First-principles data

Q: What does PET-OMat-S (machine-learned potential) give for monoclinic CaZn5Se6 (C2/m)?
A: The formation energy per atom is -0.66 eV per atom.

Task: estimate the r2SCAN-L result for tetragonal CrAu6In (P4/mmm) (FM spin arrangement).
Answer: magnetic moment 0.53 Bohr magnetons per atom

Q: What does HSE06+D3 give for C8H7BrS2 (P-1)?
A: The ρ_calc is 1.800 g/cm3, the avg. NN distance r_NN is 1.266 Å, the length of lattice vector a is 7.499 Å, the cell length b is 7.745 Å, the c-axis length is 8.314 Å and the d_avg (S site to first-shell neighbours) is 1.513 Å.

Q: What does r2SCAN give for rhombohedral Cd6Cu (R-3)?
A: The V/N is 20.6 A^3/atom.

Task: estimate the PBEsol result for HfZrPt12In2 (I4/mmm) (+1.5% biaxial strain in the (110) plane).
Answer: V/N 16.1 A^3/atom

Q: What does HSE06 give for Ti2W10Al3Cu (Fmm2) (+3% biaxial strain in the (001) plane)?
A: The density of states within about 0.4 eV of the Fermi energy is 0.574 states/eV per atom, the strain energy E_s is 40.50 meV/atom and the mean in-plane stress σ_∥ (positive = tensile) is 13.57 GPa.

Q: What does mBJ give for rhombohedral YGaB2O6 (R-3)?
A: The theoretical energy gap is 6.90 eV.

Q: What does HSE06 give for VCuTe2 (P21/m) (spins up-down-up-down)?
A: The theoretical energy gap is 0.00 eV.

Q: What does PBEsol give for VRu4Ge3 (I4/mmm)?
A: The magnetic moment is 0.10 Bohr magnetons per atom.

Task: estimate the r2SCAN result for MgBeSnPbAs4 (P1) (remark: doubtful: the gap is so narrow that the bands may be inverted).
Answer: m_e* 0.20 m₀

Task: estimate the PET-OMAD-S (machine-learned potential) result for orthorhombic Hg5ZnSe5Te (Pmm2).
Answer: V/N 28.6 A^3/atom

Q: What does WC give for monoclinic Pb6S2SeTe3 (C2/m)?
A: The V/N is 29.7 A^3/atom.

Task: estimate the MACE-MPA-0 (machine-learned potential) result for orthorhombic Hf3ZrN4O2 (Amm2).
Answer: formation energy per atom -2.26 eV per atom

Task: estimate the PBEsol+SOC result for tetragonal IrMn (P4/mmm) ((001)-plane biaxial strain: +1.5%).
Answer: magnetic moment 0.00 Bohr magnetons per atom

Task: estimate the r2SCAN+D3(BJ) result for rhombohedral gallium(II) sulfide (R-3m) ((10-10)-plane biaxial strain: -2%).
Answer: directionally averaged hole effective mass (harmonic mean) 0.414 m₀, strain energy E_s 5.434 meV/atom and mean in-plane stress σ_∥ (positive = tensile) -1.873 GPa

Q: What does r2SCAN give for LiLa2FeO6 (R-3) (-1.5% uniaxial strain along [0001]) (remark: not the ground state)?
A: The V/N is 11.1 A^3/atom.